DFT results

Calculations on one impact of a neutral 25 eV Xe atom on fluorinated (-111) surface of monoclinic HfO2 with 18.3 fluorine atoms per square nanometer (incident along the normal, aimed at a point 0.1 Å from the highest Hf atom, on a line that passes 0.54 Å from F 1.8 Å above the top and 0.10 Å from Hf at the top, slab at 0 K, depths below the host's highest atom, negative above it) with r2SCAN molecular dynamics (remark: the total energy wasn't well conserved; one trajectory, not a mean) yield a net potential-energy increase ΔE_p after 312 fs of 8.86 eV and a net potential-energy increase ΔE_p after 396 fs of 8.12 eV.
With r2SCAN molecular dynamics, we obtain for one impact of a neutral 25 eV Cl atom on bare Si(100), with buckled dimers (p(2×2)) (incident along the normal, on a line that passes 1.79 Å from Si at the top and 0.84 Å from Si 1.4 Å below the top, slab at 0 K, depths below the host's highest atom, negative above it) (remark: one trajectory, not a mean) a net potential-energy increase ΔE_p after 0.8 fs of -0.78 eV, a net potential-energy increase ΔE_p after 6.1 fs of -1.28 eV, a net potential-energy increase ΔE_p after 11.3 fs of -2.05 eV, a net potential-energy increase ΔE_p after 16.5 fs of -2.61 eV, a net potential-energy increase ΔE_p after 21.6 fs of -0.94 eV and a net potential-energy increase ΔE_p after 27.2 fs of 2.47 eV.